compound, system, theory, remark, result
PbAt2, freestanding sheet, HSE12, -, calculated smallest direct gap 3.342 eV
In2SeS, "freestanding sheet, two layers, parallel, S over Se", HSE06@PBE, -, calculated smallest direct gap 2.075 eV
Te2Se, "freestanding sheet, two layers, parallel, Te over Te", HSE06+D3, doubtful: a label or description may not fit the structure that was computed, calculated smallest direct gap 1.047 eV; interlayer binding energy of the bilayer 0.239 J m⁻²
SrH2S2, "freestanding sheet, two layers, parallel, H over S", HSE12s, -, calculated smallest direct gap 4.876 eV
Sb2S2Te, "freestanding sheet, two layers, parallel, S over S", r2SCAN+D3(BJ), -, calculated smallest direct gap 1.244 eV
SiS2, "freestanding sheet, two layers, parallel, S over S", r2SCAN+D4, -, calculated smallest direct gap 2.347 eV
NiO2, "sheet, two layers, parallel, O over Ni", HSE06+D3, -, calculated smallest direct gap 3.035 eV; interlayer binding energy of the bilayer 0.254 J m⁻²
Ag2BrI, "freestanding sheet, two layers, turned 180°, I over a hollow", HSE06@PBE, -, calculated smallest direct gap 2.273 eV